La3O3(BO3) (P-3) | r²SCAN | volume 16 Å³ per atom
MgCu2SiSeS3 (Cm, #8) | self-consistent phonons (a learned potential corrected by r²SCAN, on DFT's structure as the potential relaxed it when warm) | temperature from which it is stable by SCPH in a potential corrected to r2SCAN 0.0 K | anharmonicity σ, without zero-point motion, at 300 K by SCPH in a potential corrected to r2SCAN 0.26 | static frequency of the softest mode that doubles the cell at 300 K by SCPH in a potential corrected to r2SCAN 51 cm⁻¹ | static frequency of the lowest optical mode at Γ at 300 K by SCPH in a potential corrected to r2SCAN 74 cm⁻¹ | static frequency of the lowest optical mode at Γ, if it's polar, at 300 K by SCPH in a potential corrected to r2SCAN 74 cm⁻¹ | lowest static frequency in the superlattice at 300 K by SCPH in a potential corrected to r2SCAN 43 cm⁻¹
ordered BSe0.5S0.5 (P213, #198) | HSE06 | calculated band gap 0.9 eV
Ti2AlO4N (Cmcm, #63) | r²SCAN | calculated band gap 2.6 eV
FeBeGeO4 (R3, #146) | r²SCAN+U | shear modulus 42 GPa | Young's modulus 114 GPa
NaBiMo2O6 (Fm-3m) | r²SCAN | density 7.04 g/cm³ | energy above competing phases 234 meV/atom | cohesive energy 4.91 eV/atom | states at Fermi level 0.46 per eV per atom
intermetallic PrNi2Pd2Al (Cmmm, #65) | r²SCAN (remark: 4f moments left out) | net magnetic moment 0.0 μB per atom
Na3Li3Fe3P4O16 (I213, #199) | r²SCAN+U | volume 12 Å³ per atom